DFT results

compound & case & functional & remark & result \\
\hline
silanol-terminated SiO₂ (α-cristobalite, (101) face) with 4.9 single ≡Si–OH sites per nm² & C atom (in C2H6AlO; bonded to 3 H and Al) of the adsorbed product of the step O-AlMe2* + N2O → O-AlMe(OMe)* + N2 (earlier: AlMe3 monomer binds at O-H and loses Me as CH4), surface coverage 0.61 nm⁻² & PBEsol ΔSCF on r2SCAN+rVV10 geometries & its lab check passed, but had no case like this; the product may have lower forms & C 1s binding energy (referenced to the vacuum level of the adsorbate-free surface, calibrated to one measured line) 289.19 eV \\
Ga-Zn-O in the amorphous phase (Ga:Zn at. ratio 5:1) & Ga atom (with a share of the trapped electrons; neighbours O at 1.85, 1.98 and 1.98 Å; nearest metal Ga at 2.53 Å; 1.54 Å from the defect) at an O vacancy with one H 2.0 Å away (charge -1; as H on metal; the missing O was bonded to 3 Ga; the metals nearest to the vacant site are Ga at 1.2 Å, Ga at 1.5 Å, Ga at 2.9 Å, Ga at 3.3 Å and Ga at 3.5 Å) & HSE06 ΔSCF on r2SCAN geometries & not checked against measurements; a learned potential made the glass; metals trap two of the electrons; includes a lasting rearrangement of the glass; without the cell's charged background, about 0.2 eV higher per unit of positive charge & Ga 2p binding energy relative to the average for gallium in the defect-free film -0.27 eV \\